Computed values

Task: estimate the DFT-PBE result for CuTiSnS₄ (Imma).
Answer: magnetic moment 0.00 μB/atom

Q: What does DFT (r2SCAN) give for Ti2VC2 (C2/m)?
A: The density is 4.96 g/cm³, the cohesive energy is 6.66 eV/atom and the states at Fermi level is 0.361 per eV per atom.

Q: What does hybrid DFT (HSE06) give for RbCd(NO2)3 (R3)?
A: The calculated band gap is 4.19 eV.

Task: estimate the DD-r2SCANH with spin-orbit coupling result for KSc2InSe4 (P2/m).
Answer: calculated band gap 1.18 eV

Task: estimate the r2SCAN+U result for NiCoAl₂O₆ (R3).
Answer: magnetic moment 0.00 μB/atom

Q: What does r2SCAN+rVV10 give for LiBaBi (P63/mmc)?
A: The bulk modulus is 30 GPa.

Task: estimate the DFT-PBE result for MgBe₄CN₂ (R3̄m).
Answer: magnetic moment 0.00 μB/atom

Task: estimate the hybrid DFT (HSE06) result for In₂HfBr₆ (Fm3̄m).
Answer: calculated band gap 3.76 eV

Task: estimate the DFT-PBE result for WSe₂ (P3m1).
Answer: calculated band gap 0.00 eV
Experiment gives WSe2 (2H) a band gap of 1.2 eV (indirect, bulk, approximate).

Task: estimate the r2SCAN+rVV10 result for Ba₂MnSb₂ (Ibam).
Answer: largest atomic moment 4.19 μB, magnetisation 0.00 T and lead of parallel spins over the best other order -125 meV per magnetic atom

Q: What does DFT (r2SCAN) give for TiCoH (Pmma)?
A: The largest atomic moment is 1.37 μB, the magnetisation is 0.00 T, the size of the spin polarisation at Fermi level is 0.0 % and the lead of parallel spins over the best other order is -118 meV per magnetic atom.

Task: estimate the r2SCAN+rVV10 result for Gd₂O₂IBr (P4mm).
Answer: magnetic moment 0.00 μB/atom

Task: estimate the DFT (r2SCAN) result for Ge₂O₃ (R3̄c).
Answer: formation energy -1.51 eV/atom

Q: What does DFT (r2SCAN) give for NaLa₂Ni₂N₃ (I4/mmm)?
A: The volume is 16.3 Å³/atom.

Q: What does r2SCAN+rVV10 give for SrPbMnO4 (C2/m)?
A: The magnetic moment is 0.00 μB/atom.

Q: What does r2SCAN+U give for BaSmFe₂O₅ (P4/mmm)?
A: The formation energy is -2.58 eV/atom.

Task: estimate the hybrid DFT (HSE06) result for CoF₃ (I4/mcm).
Answer: magnetic moment 0.00 μB/atom

Task: estimate the DFT (r2SCAN) result for KCr₄O₈ (I4/m).
Answer: formation energy -2.27 eV/atom

Task: estimate the hybrid DFT (HSE06) result for Si₂O₃F₂ (I2₁3).
Answer: calculated least direct gap 8.39 eV

Q: What does r2SCAN+rVV10 give for LiBO₂ (P2/c)?
A: The density is 2.21 g/cm³ and the cohesive energy is 5.94 eV/atom.
Measurements on LiBO2 (phase not stated) find a density of 2.18 g/cm³ (298 K, monoclinic).

Task: estimate the r2SCAN+U result for Ca₄Mn₄ScO₁₁ (P1).
Answer: formation energy -2.74 eV/atom

Task: estimate the hybrid DFT (HSE06) result for (H₃O)I (R3m).
Answer: calculated band gap 4.91 eV

Task: estimate the DFT (r2SCAN) result for TiCoRuGa (F-43m).
Answer: formation energy -0.60 eV/atom

Q: What does DFT-PBE give for Hf₃BiN (Pm3̄m)?
A: The formation energy is -0.44 eV/atom.

Task: estimate the r2SCAN+U result for Rb₉Ni₈O₁₇ (Imm2).
Answer: magnetic moment 0.26 μB/atom

Task: estimate the DFT (r2SCAN) result for Li₃Nb₄O₈ (P2/m).
Answer: density 5.58 g/cm³, energy above competing phases 46 meV/atom, cohesive energy 6.14 eV/atom and states at Fermi level 0.12 per eV per atom

Task: estimate the DFT (r2SCAN) result for Cs₂MgGe₄ (P3m1).
Answer: volume 41.4 Å³/atom

Task: estimate the DFT-PBE result for ZrBi (Cmcm).
Answer: formation energy -0.39 eV/atom

Task: estimate the hybrid DFT (HSE06) result for CsPdF₃ (Pm3̄m).
Answer: formation energy -2.03 eV/atom

Q: What does r2SCAN+rVV10 give for CsLu₃O₅ (Pmmm)?
A: The volume is 16.5 Å³/atom.

Q: What does r2SCAN+rVV10 give for ThUPdPt₅ (P4/mmm) (remark: the magnetic order is undecided)?
A: The magnetic moment is 0.29 μB/atom.

Task: estimate the r2SCAN+rVV10 result for CsKSr₂Cl₆ (R3).
Answer: density 2.75 g/cm³ and cohesive energy 4.00 eV/atom